DFT results

The band of the rock of CH3 bonded to O (4 modes per cell) at the reacting site after the step Si-H* + SiPh(OMe)3 → Si-SiPh(OMe)2* + MeOH on Si(100)-(2×1), with one H on each dimer atom (1.2 nm² cell) was studied in PBEsol (remark: not checked against measurements; the product may have lower forms), where its infrared band strength per cell for out-of-plane polarisation equals 3.8 km/mol.
An O atom (bonded to 1 In and 2 Ga; 2.71 Å from the defect) at an O vacancy holding one H (charge -1; as H on metal; the missing O was bonded to 1 In, 2 Ga and 1 Zn; nearest metals In at 1.6 Å, Ga at 2.0 Å, Ga at 2.1 Å, Zn at 2.7 Å and Ga at 3.5 Å) in amorphous phase of In-Ga-Zn-O with 2:3:1 cation stoichiometry was studied in r²SCAN (remark: such values missed their lab check; a learned potential made the glass; it may ionize in a larger cell; metals trap two of the electrons, and in HSE06 such forms are almost never as stable as charge +1), where its C_Q(¹⁷O) equals 6.06 MHz and its asymmetry parameter η of the electric field gradient tensor equals 0.32.
Within ωB97M-V/SMD//B3LYP-D4, the intermediate in the aqueous cleavage of the Ge-O bond of Ge(GeH3)(OH)2-OGeH3 (a cluster model of germanium's native oxide) by HCl (3 further explicit waters, etchant at 1 mol/L, its parts already together, associative path; at this point: adduct) is found to have a Ge-O WBO (bond to leaving group) of 0.42, an IAO charge on the central Ge atom of 1.22 e, an IAO partial charge of the leaving oxygen atom of -0.79 e and a new-bond Ge–Cl Wiberg index of 0.48.
Within rev-vdW-DF2, CH3CH2I adsorbed on Ir(111) already carrying 7.8 CO adsorbates per square nanometre (in-plane cell area 1.03 nm²) (remark: this method missed its lab check on clean surfaces; the layer rearranges into a higher form than its reference, and a lower one may exist) is found to have an Ead (negative = bound) of -0.81 eV and an adsorption energy penalty vs. the clean surface (positive = weaker binding) of 0.36 eV.
A Ca-for-Al substitution neighboring a Cu interstitial in alpha-alumina (charge -1, spin 1/2, about C3 symmetry, nucleus: Ca with 9 O at 2.04 to 2.80 Å, part of the defect, 2.7 Å from the atom with the most spin) was studied in HSE06 (remark: this charge is never the stable one; the isotropic part lacks core polarization), where its Ca-43 hyperfine principal value with the smallest modulus equals -0.93 MHz, its ⁴³Ca hyperfine tensor eigenvalue of intermediate absolute value equals -0.93 MHz and its largest-magnitude principal value of the ⁴³Ca hyperfine tensor equals -1.18 MHz.
Within r2SCAN+rVV10, the etch step (*CH2)SiF(CH3)2 + H2O(g) → *CH3 + SiF(CH3)2(OH)(g) (H2O breaking the last Si-C back bond) on SiO2(101) surface in the α-cristobalite phase with a silanol number of 4.9 OH/nm² (single silanols) (simulation cell of 1.63 nm²) (remark: this method missed its lab check on barriers) is found to have an energy barrier from the adsorbed reactants to the transition state of 2.16 eV, a saddle-point energy relative to the separated-reactant asymptote of 1.52 eV and an E(TS) − E(adsorbed products) of 2.80 eV.
Within HSE06-D3(BJ)//r2SCAN+rVV10, the reaction Ga(CH3)3(g) → Ga(CH3)2* + CH3* (dissociative adsorption; Ga(CH3)2 goes to the As atom and CH3 to the Ga atom) at two bonded surface atoms (bare Ga and bare As) on clean GaAs(110) surface under −3.0% in-plane strain (A = 1.27 nm² per surface cell) (remark: not checked against measurements) is found to have a precursor-state adsorption energy before reaction (negative = bound) of -1.11 eV and a reaction energy ΔE, separated reactants → product of -1.56 eV.
Within r²SCAN, Os on Al's site in RuAl (Pm-3m) is found to have a Bader charge on Os of -0.22 e, a local magnetic moment on Os of 0.91 Bohr magnetons, a relaxation volume of 2.5 Å³, a shortest osmium-ruthenium distance of 2.59 Å and a shortest osmium-aluminum distance of 3.00 Å.
Within r²SCAN, interstitial H near the interface of HfO2 on In-terminated InAs(001) (1.3 Å into the InAs from interface 1, the upper cation-terminated (001) face of InAs against HfO2, bonded to 1 O at charge +1, bonded to 1 O at charge -1, Fermi level at the VBM of InAs, against H2 molecules) (remark: one site in one model; the H stays a proton, with its electrons on the stack's own atoms; its depth differs with its charge; not checked against measurements) is found to have a defect formation energy E_f for q = -1 of 0.52 eV.
The reaction B(CH3)3(g) → B(CH3)2* + CH3* (dissociative adsorption; B(CH3)2 goes to the C atom and CH3 to the Si atom) at an atom of a step's edge and the lower terrace's nearest (bare C and bare Si) on otherwise hydrogen-covered (0001) face of 4H-SiC with bilayer steps (A = 2.62 nm² per surface cell) was studied in RPBE//r2SCAN+rVV10 (remark: not checked against measurements), where its precursor-state adsorption energy before reaction (negative = bound) equals 0.19 eV and its reaction energy ΔE, separated reactants → product equals -1.26 eV.
A N-for-P substitution neighboring a vacancy on the P sublattice in gallium phosphide (charge +3, atom: P with 4 Ga at 2.34 to 2.41 Å, 3.8 Å from the defect) was studied in r²SCAN, where its ground-state Bader charge of P equals -0.79 e and its P Bader charge variation ΔQ with respect to the perfect lattice equals 0.01 e.
Within r²SCAN, a F-for-O substitution neighboring a Ti-for-Zr substitution in baddeleyite (zirconia) (charge +1, on the O site with 3 Zr at 2.05 to 2.16 Å, atom: F with 1 Ti at 2.14 Å, 2 Zr at 2.21 to 2.30 Å and 5 O at 2.48 to 2.75 Å, part of the defect) is found to have a ground-state Bader charge of F of -0.79 e.
The etch step (*N)3SiF + H(g) → (*N)2SiHF + *N• (H• breaking the Si-N back bond, from the Si side) on amorphous Si3N4 with surface concentrations [F] = 4.3 nm⁻² and [NH] = 4.3 nm⁻² (initial Si coordination: F at 1.58, N at 1.73, N at 1.77, N at 1.80 Å, bond broken: 1.80 Å, lateral cell area 1.16 nm²) was studied in HSE06-D3(BJ)//r2SCAN+rVV10 (remark: this method missed its lab check on barriers; a lower path may exist; its edge-sharing tetrahedra may be unusually reactive; one patch of a glass that a learned potential made; one site of one small amorphous model; semilocal DFT tends to lower or remove radicals' barriers; the surface is metastable, as it has a lower form), where its energy barrier from the adsorbed reactants to the transition state equals 0.48 eV, its saddle-point energy relative to the separated-reactant asymptote equals 0.51 eV, its reverse barrier height equals 0.91 eV and its Ea,overall (largest value of later-state energy minus earlier-state energy) equals 0.51 eV.
Within RPBE//rev-vdW-DF2, CH2* on Si-terminated TaSi2(10-12) precovered by CH3* at 7.9 nm⁻² (in-plane cell area 1.53 nm²) (remark: the same calculation in rev-vdW-DF2 missed its lab check on clean surfaces; the surface itself rearranges; an adsorbed state may be short-lived; the layer has a lower arrangement that the search missed) is found to have an E_f (vs. CH4(g), H2(g)) of 1.34 eV and an adsorption energy penalty vs. the clean surface (positive = weaker binding) of 0.30 eV.
The band of the rock of CH3 bonded to Si (the higher in wavenumber of 2 such; 3 modes per cell) at the reacting site after the step SiMe3(NMe2) → SiMe3* + NMe2* on pristine Cu(110) slab (in-plane cell area of 1.1 nm²) was studied in r2SCAN+rVV10 (remark: such values missed their lab check in r2SCAN+rVV10; the product may have lower forms), where its lowest harmonic normal-mode frequency within the band equals 819 cm-1 and its maximum harmonic wavenumber among the band's modes equals 853 cm-1.
The band of the bend of OH bonded to Ga and In (mixed with the W-F stretch of F bonded to W; the 4th highest in wavenumber of 4 such; one mode per cell) at the reacting site after the step O-H* + O-WF5* → (O)2WF4* + HF (earlier: WF6 binds at O-H and loses F as HF) on a-InGaZnO4 (6.9 OH/nm²) (in-plane cell area of 1.2 nm²) was studied in rev-vdW-DF2 (remark: such values missed their lab check in r2SCAN+rVV10; one small patch, and a learned potential made the glass; the product may have lower forms), where its band position (harmonic approximation) equals 578 cm-1.